single Cu adatom at a close-packed step on Cu(100) with Bi in every other edge site | DFT (PBEsol) (remark: the adatom is metastable, as it's lower once it enters or rearranges the surface; the added element's arrangement is assumed) | energy at the step's foot relative to the terrace -0.367 eV
Mo/Rh(111) (single adatom, B step, triangular microfacet) | DFT (PBEsol) (remark: the adatom is metastable, as it's lower once it enters or rearranges the surface) | energy at the step's foot relative to the terrace -0.960 eV